| compound | symmetry | system | method | remark | result |
|---|---|---|---|---|---|
| Ca$_{5}$Ga$_{4}$Ge | #123 | - | LDA | - | DOS near E$_{F}$ (about ±0.2 eV) 0.453 states/eV per atom |
| NiZn2O4 | Imma | -1.5% biaxial strain in the (010) plane | r²SCAN | - | longest Ni–neighbour distance in the first coordination sphere 1.923 Å; out-of-plane strain ε$_{⊥}$ for the (010) orientation 1.246 % |
| MoZrSeTe3 | P3m1 | +0.75% shear strain between [11-20] and [0001] | r²SCAN | - | DOS near E$_{F}$ (about ±0.4 eV) 0.269 states/eV per atom |
| hexagonal zirconium monoxide | - | +1.5% biaxial strain in the (0001) plane | MGGAC | - | theoretical E$_{g}$ 0.0 eV |
| Mo$_{3}$Ti$_{4}$ | #12 | -3% biaxial strain in the (100) plane | r²SCAN | - | longest Mo–neighbour distance in the first coordination sphere 2.860 Å; out-of-plane strain ε$_{⊥}$ for the (100) orientation 3.812 % |
| In$_{2}$Se$_{6}$Zn$_{3}$ | #146 | +2.25% uniaxial strain along [11-20], other dimensions held | MACE-MPA-0 (machine-learned potential) | - | strain energy per atom 2.766 meV atom⁻¹; applied uniaxial stress (σ > 0 for tension) 1.445 GPa |
| As$_{2}$BGa$_{2}$P | #44 | - | r2SCAN+D3(BJ) | - | hole effective mass (harmonic mean over directions) 0.194 m₀ |
| Ag$_{2}$MgSe$_{4}$Zr | #82 | +2.4% biaxial strain in the (001) plane | rMS-RPBEl | - | hole effective mass (harmonic mean over directions) 1.121 m₀ |
| Ti4RuNiAl6 | Imm2 | - | HISS | - | DOS near E$_{F}$ (about ±0.4 eV) 0.430 states/eV per atom |
| NV$_{2}$Zr | #65 | - | r²SCAN | - | DOS near E$_{F}$ (about ±0.2 eV) 0.962 states/eV per atom; mean magnitude of the group velocity on the Fermi surface 2.111 10⁵ m/s |
| LiSrHfNbO6 | F-43m | - | B1WC | - | theoretical E$_{g}$ 3.9 eV |
| AgCaLaS$_{2}$Se | #63 | - | GGA-PBEsol | - | average volume per atom 24 Å³ per atom |
| Co$_{2}$RuV | #123 | - | PET-OMat-S (machine-learned potential) | - | compression modulus 236 GPa |
| SrAgBi | P-6m2 | - | HSE | - | theoretical E$_{g}$ 0.0 eV |
| ordered Mg$_{0.4}$Zn$_{0.6}$S | #44 | +0.5% uniaxial strain along [010] | GGA-PBEsol | - | hole effective mass (harmonic mean over directions) 0.485 m₀; strain energy per atom 0.099 meV atom⁻¹; applied uniaxial stress (σ > 0 for tension) 0.345 GPa |
| PtTa$_{6}$V$_{2}$ | #71 | - | HSE | - | average volume per atom 17 Å³ per atom |
| HfFeCd4 | F-43m | - | mBEEF | not the ground state | theoretical E$_{g}$ 0.0 eV |
| CoMg$_{2}$O$_{3}$ | #71 | - | HSE | not the ground state; doubtful: a reported test of magnetic order or of stability may not show what is said of it | maximum atom-resolved spin moment 2.669 Bohr magnetons |
| C$_{2}$HfSi | #156 | - | r²SCAN | - | average volume per atom 13 Å³ per atom |
| Li$_{2}$MgS$_{4}$Si | #40 | - | vdW-DF3-opt1 | doubtful: it includes the strain energy of another functional's geometry | enthalpy of formation -1.1 eV/atom |
| ordered ZnS$_{0.25}$Se$_{0.75}$ | #38 | -1% uniaxial strain along [010] | PET-OMat-S (machine-learned potential) | - | strain energy per atom 0.537 meV atom⁻¹; applied uniaxial stress (σ > 0 for tension) -0.778 GPa |
| HgIInTe | #156 | -0.8% biaxial strain in the (0001) plane | MGGAC | doubtful | electron band mass 0.21 m₀ |
| ordered Ba$_{0.5}$Sr$_{0.5}$Ca$_{2}$PBi | #99 | P4mm order with 100% unlike pairs | HSEsol | doubtful: it includes the strain energy of another functional's geometry | energy relative to the I4mm ordering 4.109 meV atom⁻¹ |
| In5GaN2As4 | Cm | - | GAM | - | average volume per atom 25 Å³ per atom |